DFT results

When Zn substituting for In in ScInSi2O7 [C2] (1 in 4) is calculated with PBEsol, the net spin moment of the cell is 1 μB and the largest spin moment on one atom is 0.107 μB. When a neutral Bi-on-Ti antisite (6-fold site) in NaBiTi2O6 [R3] (40-atom cell) is calculated with r2SCAN, the net spin moment of the cell is 1 μB and the largest spin moment on one atom is 0.146 μB.